DFT results

## platinum pernitride [Pa-3, #205], -0.75% [001] uniaxial strain
MACE-MPA-0 (machine-learned potential) results
volume: 9.8 Å³ per atom

## In2Al3P4As [R3m]
HSE12s results
electron band mass: 0.35 m_e

## ordered Zr0.5Ti1.5C [Pm, #6]
r²SCAN+SOC results
near-Fermi-level density of states (DOS, window half-width ≈ 0.2 eV): 0.604 states/eV per atom

## Mg6NPSb2 [Fm-3m]
GAM results
frequency of the lowest Γ-point optical mode (negative values denote imaginary frequencies): 67.60 1/cm